Simulation summary

GGA-PBE run on ordered Sn₀.₂₅Ge₀.₅Si₀.₂₅O₂ in Pmmm, +1.5% biaxial strain in the (001) plane, other dimensions held finished: mean distance to the nearest neighbour = 1.915 Å, shortest distance from O to its first shell of neighbours = 1.867 Å, longest distance from O to its first shell of neighbours = 2.016 Å
GGA-PBE run on LuGaO₃ in P6₃/mmc, -2.4% biaxial strain in the (11-20) plane, other dimensions held finished: mean distance to the nearest neighbour = 1.966 Å, shortest distance from Lu to its first shell of neighbours = 2.188 Å, longest distance from Lu to its first shell of neighbours = 2.202 Å